DFT results

amorphous InGaZnO4, In atom (bonded to 5 O; to 6 O without the defect; 2.20 Å from the defect) at an O vacancy (charge +2; the missing O was bonded to 1 In and 3 Zn; nearest metals Zn at 2.2 Å, In at 2.2 Å, Zn at 2.4 Å, Zn at 2.5 Å and Zn at 3.3 Å); LAK on r²SCAN geometries (remark: such values missed their lab check, which had only other elements; a learned potential made the glass; the sign means little, as η is near 1); ¹¹⁵In quadrupolar coupling constant C_Q 144 MHz